First-principles data

[r2SCAN+rVV10] GaSe, 4 layers, AbbA CaaC BccB CbbC stacking order, sites lettered from the bottom, anions in capitals (remark: not checked against measurements): change in average atomic-site electrostatic potential from layer 1 to layer 2 (numbered from the bottom up) = 25.4 mV, interlayer electron transfer from layer 1 up to layer 2 = -0.70 ×10¹² cm⁻², change in average atomic-site electrostatic potential from layer 2 to layer 3 (numbered from the bottom up) = 18.1 mV, interlayer electron transfer from layer 2 up to layer 3 = -0.64 ×10¹² cm⁻², change in average atomic-site electrostatic potential from layer 3 to layer 4 (numbered from the bottom up) = -7.9 mV, interlayer electron transfer from layer 3 up to layer 4 = 0.06 ×10¹² cm⁻²
[HSE06-D3(BJ)//r2SCAN+rVV10] amorphous Si2N2O with NH2, OH and NH surface densities of 1.7, 3.4 and 3.4 nm⁻², respectively, etch step (*N)(*O)2SiF + HF(g) + NH3(g) → (*N)(*O)SiF2 + *OH + NH3(g) (HF breaking the Si-O back bond, with NH3 as the proton's relay), at the Si that starts bonded to F at 1.59, O at 1.62, O at 1.62 and N at 1.70 Å, whose 1.62 Å bond breaks, 1.18 nm² cell (remark: not checked against measurements; a proton is already shared or passed in the adsorbed state; one patch of a glass that a learned potential made; one site of one small amorphous model; the surface is metastable, as it has a lower form): E_coads (both molecules before reaction, negative when bound) = -1.62 eV
[r2SCAN] amorphous In-Ga-Zn-O (In:Ga:Zn = 2:1:3), O atom (bonded to 1 In and 3 Zn; 3.90 Å from the defect) at an O vacancy holding one H (charge +1; as H on metal; the missing O was bonded to 1 In and 2 Zn; nearest metals Zn at 1.8 Å, In at 2.0 Å, Zn at 2.6 Å, Zn at 3.4 Å and Zn at 3.4 Å) (remark: not checked against measurements; a learned potential made the glass; without the cell's charged background, about 0.2 eV higher per unit of positive charge; with the core hole its sign may differ): initial-state O 1s core-level shift (CLS) from the mean O binding energy in the defect-free film = -0.46 eV, change in the atom's initial-state O 1s binding energy on introducing the defect = -0.01 eV
[r2SCAN ΔSCF on r2SCAN+rVV10 geometries] (101) face of alpha-cristobalite SiO2 carrying 4.9 hydroxyls per square nanometre as single silanols, Si atom (in C6H18ClGaSbSi2; bonded to 3 C and Sb; one of 2 alike) of the adsorbed product of the step O-GaCl2* + Sb(SiMe3)3 → O-GaCl(Sb(SiMe3)2)* + SiMe3Cl (earlier: GaCl3 monomer binds at O-H and loses Cl as HCl), coverage 0.61 per nm² (remark: not checked against measurements; the product may have lower forms; less sure, as electrons probably drifted into a level that the hole pulls down): core-level Si 2p3/2 binding-energy shift (relative to Si bonded to 3 C and Sb in gaseous Sb(SiMe3)3) = 0.14 eV, final-state (screening) part of the Si 2p3/2 shift (relative to Si bonded to 3 C and Sb in gaseous Sb(SiMe3)3) = -0.49 eV